First-principles data

Task: estimate the DFT (r2SCAN) result for a (031)-oriented FeCr2P3 surface (Pnma).
Answer: electron work function 5.18 eV

Task: estimate the r2SCAN+rVV10 result for Ta2SiO7 (C2).
Answer: mean atomic volume 12.1 Å3/atom